With r2SCAN meta-GGA, we obtain for Mg₂LaNi(0 0 1) surface (space group No. 63) (16.5 Å slab) a work function of 3.28 eV. With PET-OMat-S (machine-learned potential), we obtain for Fe₂CoPd(1 1 0) surface (space group No. 123) (7.8 Å slab) a surface energy of 1.99 J/m². With GGA-PBEsol, we obtain for BaSrHfSnO₆ (space group No. 10) a volume of 13.9 Å³ per atom. Calculations on a (001)-oriented film of silicon (around 10 angstroms thick, outermost silicon swapped out for lead) with r2SCAN meta-GGA yield a work function of 3.76 eV. With GGA-PBE, we obtain for RuNiCu(1 1 0) surface (space group No. 107) (9.1 Å slab) a mean distance to the nearest neighbour of 2.490 Å, a distance between the film's outermost nuclei of 7.268 Å and a shortest distance between two atoms of 2.434 Å. With LAK, we obtain for tantalum(V) oxide(0 1 0) surface (space group No. 59) (19.7 Å slab) an electron affinity of 4.33 eV. Experimentally, Ta2O5 (phase not stated) has an electron affinity of 3.3 eV. With DFT-LDA, we obtain for ScGaIn₂O₆ (space group No. 146) a bulk modulus of 195 GPa. With revPBE, we obtain for CoZn (space group No. 191) a net moment of 0.65 μB per atom. Calculations on a neutral Cd vacancy defect (site 2 of 3) in Cd₃Al₂SnO₈ (space group No. 8) (28-atom supercell, elemental reference states) with MACE-MPA-0 (machine-learned potential) yield a defect formation energy of 4.47 eV. With GGA-PBEsol, we obtain for LiRuGa₂(1 1 0) surface (space group No. 225) (10.7 Å slab) a work function of 4.27 eV. With SevenNet-0 (machine-learned potential), we obtain for neutral In on the Al site in In₂ScAlO₆ (space group No. 187) (40-atom supercell, elemental reference states) a defect formation energy of 3.64 eV. With MACE-MPA-0 (machine-learned potential), we obtain for an Al-on-Si substitution (site 2 of 2) in ordered Ge₀.₂₅Si₀.₇₅O₂ (space group No. 81) (1/6 substitution) a substitution energy of 1.58 eV. With LAK, we obtain for As substituting for S in Na4CaCS (space group P-6m2) (1 in 4) (remark: doubtful: it includes the strain energy of another functional's geometry) a substitution energy of 2.72 eV. Calculations on Mg₆As₂PBr₃ (space group No. 155) with GGA-PBEsol yield a volume of 25.2 Å³ per atom. Calculations on ordered Ge₀.₂₅Si₀.₇₅(11-20) surface (space group No. 160) (slab thickness 7.8 Å, H-passivated) with DFT-LDA yield an ionization potential of 4.77 eV. Calculations on NaMo3Se3 (space group P63/m) with SevenNet-0+D3(BJ) (machine-learned potential) yield an energy of formation of -0.69 eV per atom.